First-principles data

RuIr4Co3 (P4/mmm), (110) surface, 5.6 Å film / r²SCAN (remark: doubtful) / surface energy: 2.82 J/m2
Ga7P3As4 (#160), neutral arsenic on the gallium site (AsGa) (site 1 of 7), calculated in a cell of 42 atoms / r²SCAN / mean outward shift of the defect site's first shell of neighbours: 0.141 Å / largest shift of a host atom: 0.229 Å
V2Nb2C3Si (#156) / MS-PBEl / density of states within about 0.4 eV of the Fermi level: 0.526 states/eV per atom
ZrTiSe2Te2 (#6), 2D form, 1 monolayer / r2SCAN+D3(BJ) / formation energy: -1.07 eV/atom
SnSi6 (#12), neutral tin on the silicon site (SnSi) (site 5 of 6), calculated in a cell of 42 atoms / HSE06 / computed widest gap near the Fermi level: 0.227 eV / computed gap between filled and empty levels: 0.227 eV
Nb5Si3 (Fmmm), Ga substituting for Nb (site 1 of 3), 1 in 20 / GGA-PBEsol / density of states within about 0.4 eV of the Fermi level: 0.427 states/eV per atom
VMn2Ga (1 1 0) (#225), 4.1 Å thick film / PET-OMat-S (machine-learned potential) / surface energy: 1.87 J/m2
Rb4GaI5 (#79) / GGA-PBEsol / formation energy: -1.40 eV/atom
HfSn3S5Se3 (#6), 2D form, 1 monolayer / r2SCAN+rVV10+SOC / formation energy: -0.74 eV/atom
ZnIn2MnO6 (R3), Pb substituting for In (site 1 of 2), 1 in 8 / DD-r2SCANH / computed gap between filled and empty levels: 1.404 eV / net spin moment of the cell: 11 μB / largest spin moment on one atom: 2.787 μB
Cs3CdBr5 (I4/mcm), neutral Cs vacancy (11-fold site), 36-atom cell / r²SCAN / mean outward shift of the defect site's first shell of neighbours: 0.044 Å / largest shift of a host atom: 0.283 Å
CsAgF3 (#65), neutral fluorine vacancy (VF) (site 1 of 2), relative to the pure elements, supercell of 30 atoms / optPBE-vdW (remark: doubtful: it includes the strain energy of another functional's geometry) / formation energy: 2.15 eV
RhCo3Al4 (P4/mmm), Ru substituting for Rh, 1 in 4 / LAK / density of states within about 0.4 eV of the Fermi level: 0.336 states/eV per atom
IrPt8 (1 0 0) (#139), 8.3 Å thick film / WC / density of states within about 0.2 eV of the Fermi level: 1.943 states/eV per atom
YAu4Sn (1 1 0) (#123), 10.3 Å thick film / HSEsol (remark: doubtful: it includes the strain energy of another functional's geometry) / surface energy: 0.78 J/m2
In3GaAl3As7 (#44), neutral aluminum vacancy (VAl) (site 3 of 3), relative to the pure elements, supercell of 28 atoms / PET-MAD-S 1.6 (machine-learned potential) / formation energy: 4.18 eV